DFT results

crystal; symmetry; method; result
tantalum hemicarbide; P-31m; DFT-r2SCAN; "interband ε2 (3 eV) 16; interband ε2 (5 eV) 11"
Fe3Ir; Fm-3m; DFT-r2SCAN; "interband ε2 (0.5 eV) 47; interband ε2 (0.75 eV) 51; interband ε2 (1 eV) 31; interband ε2 (1.25 eV) 32; interband ε2 (1.5 eV) 30; interband ε2 (2 eV) 23"
AuBaGa2Sn; Imm2; DFT-r2SCAN; "interband ε2 (3 eV) 15; interband ε2 (5 eV) 5.6"
Al3CSc3; Fd-3m; DFT-r2SCAN; "interband ε2 (3 eV) 17; interband ε2 (5 eV) 8.7"
HfMg3Sc4; P4/mmm; DFT-r2SCAN; "interband ε2 (3 eV) 9.6; interband ε2 (5 eV) 6.2"
BiInN2Zr4; P-6m2; DFT-r2SCAN; "interband ε2 (3 eV) 13; interband ε2 (5 eV) 8.0"
Sc2Ir5SiB2; P4/mbm; DFT-r2SCAN; "interband ε2 (3 eV) 17; interband ε2 (5 eV) 13"
PdPtSe4; C2/m; r2SCAN+rVV10; "interband ε2 (3 eV) 13; interband ε2 (5 eV) 4.3"
GeNiZn; F-43m; DFT-r2SCAN; "interband ε2 (3 eV) 17; interband ε2 (5 eV) 6.0"
NbZn6Zr2; P6/mmm; DFT-r2SCAN; "interband ε2 (3 eV) 11; interband ε2 (5 eV) 12"
CuMnCr4S8; F-43m; DFT-r2SCAN; "interband ε2 (0.5 eV) 14; interband ε2 (0.75 eV) 3.0; interband ε2 (1 eV) 1.7; interband ε2 (1.25 eV) 1.8; interband ε2 (1.5 eV) 2.6; interband ε2 (2 eV) 6.3"
AgAu4Sn; C2/m; DFT-r2SCAN; "interband ε2 (3 eV) 6.6; interband ε2 (5 eV) 5.0"
AuLa3Mg3Tl2; P-62m; DFT-r2SCAN; "interband ε2 (3 eV) 8.0; interband ε2 (5 eV) 7.6"
D022 CrNi3; -; DFT-r2SCAN; "interband ε2 (3 eV) 20; interband ε2 (5 eV) 6.0"
InMo4Ti5; P4/mmm; DFT-r2SCAN; "interband ε2 (0.5 eV) 79; interband ε2 (0.75 eV) 60; interband ε2 (1 eV) 42; interband ε2 (1.25 eV) 27; interband ε2 (1.5 eV) 24; interband ε2 (2 eV) 19"
GaMg14Zn; Amm2; DFT-r2SCAN; "interband ε2 (0.5 eV) 170; interband ε2 (0.75 eV) 132; interband ε2 (1 eV) 77; interband ε2 (1.25 eV) 54; interband ε2 (1.5 eV) 31; interband ε2 (2 eV) 11"
Mo5W; C2/m; DFT-r2SCAN; "interband ε2 (0.5 eV) 16; interband ε2 (0.75 eV) 20; interband ε2 (1 eV) 20; interband ε2 (1.25 eV) 18; interband ε2 (1.5 eV) 21; interband ε2 (2 eV) 30"
Ni2PtY2; Immm; DFT-r2SCAN; "interband ε2 (0.5 eV) 50; interband ε2 (0.75 eV) 35; interband ε2 (1 eV) 26; interband ε2 (1.25 eV) 26; interband ε2 (1.5 eV) 24; interband ε2 (2 eV) 21"
Hf3Pd2Zn3; P-62m; DFT-r2SCAN; "interband ε2 (3 eV) 13; interband ε2 (5 eV) 7.9"
GaInSn2Sr3; Imm2; DFT-r2SCAN; "interband ε2 (0.5 eV) 4.0; interband ε2 (0.75 eV) 5.1; interband ε2 (1 eV) 12; interband ε2 (1.25 eV) 14; interband ε2 (1.5 eV) 12; interband ε2 (2 eV) 16"
OOsPY; P4/nmm; DFT-r2SCAN; "interband ε2 (3 eV) 8.3; interband ε2 (5 eV) 4.5"
AlCr3; Pm-3n; DFT-r2SCAN; "interband ε2 (0.5 eV) 46; interband ε2 (0.75 eV) 34; interband ε2 (1 eV) 20; interband ε2 (1.25 eV) 16; interband ε2 (1.5 eV) 19; interband ε2 (2 eV) 19"
Ge3LiPt4Sr2; P-4m2; DFT-r2SCAN; "interband ε2 (3 eV) 9.4; interband ε2 (5 eV) 5.3"
Ga2IrTi; Cmcm; DFT-r2SCAN; "interband ε2 (0.5 eV) 40; interband ε2 (0.75 eV) 31; interband ε2 (1 eV) 38; interband ε2 (1.25 eV) 40; interband ε2 (1.5 eV) 27; interband ε2 (2 eV) 20"
As2GeSY4; P2/m; DFT-r2SCAN; "interband ε2 (0.5 eV) 18; interband ε2 (0.75 eV) 17; interband ε2 (1 eV) 13; interband ε2 (1.25 eV) 11; interband ε2 (1.5 eV) 10; interband ε2 (2 eV) 8.9"
NiPSe; Pmn21; DFT-r2SCAN; "interband ε2 (0.5 eV) 46; interband ε2 (0.75 eV) 28; interband ε2 (1 eV) 21; interband ε2 (1.25 eV) 15; interband ε2 (1.5 eV) 15; interband ε2 (2 eV) 15"
AsBi2Pt6; C2/m; DFT-r2SCAN; "interband ε2 (0.5 eV) 84; interband ε2 (0.75 eV) 49; interband ε2 (1 eV) 41; interband ε2 (1.25 eV) 35; interband ε2 (1.5 eV) 31; interband ε2 (2 eV) 26"
Au4Ga3Sn3; P3m1; DFT-r2SCAN; "interband ε2 (0.5 eV) 101; interband ε2 (0.75 eV) 55; interband ε2 (1 eV) 40; interband ε2 (1.25 eV) 43; interband ε2 (1.5 eV) 48; interband ε2 (2 eV) 29"
Al2CaZn2; I4/mmm; DFT-r2SCAN; "interband ε2 (0.5 eV) 25; interband ε2 (0.75 eV) 23; interband ε2 (1 eV) 12; interband ε2 (1.25 eV) 10; interband ε2 (1.5 eV) 9.8; interband ε2 (2 eV) 23"
CoGe2Hf2; C2/m; DFT-r2SCAN; "interband ε2 (3 eV) 15; interband ε2 (5 eV) 11"
HfPd8Zn2; C2/m; DFT-r2SCAN; "interband ε2 (0.5 eV) 71; interband ε2 (0.75 eV) 49; interband ε2 (1 eV) 41; interband ε2 (1.25 eV) 37; interband ε2 (1.5 eV) 30; interband ε2 (2 eV) 22"
BaTl3; Cmcm; DFT-r2SCAN; "interband ε2 (3 eV) 11; interband ε2 (5 eV) 4.3"